Calculated properties

## a-HfO2 (6.7 OH/nm²), reaction [C6H6N]* + ZrCl4 → Cl* + [C6H6N]ZrCl3 at a full inhibitor layer of aniline (bound by aniline + OH* → C6H6N* + H2O; 4.2 per nm²), less one molecule per cell,, 1.19 nm² of surface per supercell
ωB97M-V//r2SCAN+rVV10 results
remark: not checked against measurements; from a constrained structure, not a true saddle; one patch of a glass that a learned potential made; the constraint may raise the top; the products lie above the transition state
TS energy relative to separated reactants: -0.57 eV

## amorphous Si3N4 with 4.3 NH2 and 4.3 NH per 100 Å² of surface, Mo(CO)6 adsorbed on a full inhibitor layer of octylphosphonic acid (bound by OctPO3H2 + NH2* → PC8H18O3* + NH3; 4.3 per nm²), 1.16 nm² of surface per supercell
optB88-vdW//r2SCAN+rVV10 results
remark: not checked against measurements; one patch of a glass that a learned potential made; the slab has a lower form
adsorption energy of the intact molecule, negative when bound: -0.63 eV

## clean ruthenium (0001) surface, reaction HfCp2Me2 → Hf(C5H5)Me2* + C5H5* (HfCp2Me2 = bis(cyclopentadienyl)dimethylhafnium) at a full inhibitor layer of bis(dimethylamino)dimethylsilane (bound by SiMe2(NMe2)2 → SiC6H17N2* + ½ H2; 1.9 per nm²), less one molecule per cell,, 1.57 nm² of surface per supercell
optB88-vdW//r2SCAN+rVV10 results
remark: not checked against measurements; an unconfirmed saddle
TS energy relative to separated reactants: -0.17 eV
E_TS − E_IS, with the adsorbed state as initial state (IS): 1.05 eV

## clean tungsten (110) surface, reaction Mo(NtBu)2(NMe2)2 → Mo(NtBu)(NMe2)2* + NtBu* (Mo(NtBu)2(NMe2)2 = bis(tert-butylimido)bis(dimethylamido)molybdenum) at a full inhibitor layer of aniline (bound by aniline → C6H6N* + ½ H2; 2.7 per nm²), at a gas pressure of 10 Pa, in a 1.48 nm² simulation cell
transition-state theory on rev-vdW-DF2//r2SCAN+rVV10 results
remark: not checked against measurements; from a constrained structure, not a true saddle; with estimated vibrations
log10[k(250 °C)/s⁻¹] for the adsorbed precursor state reacting: -39.2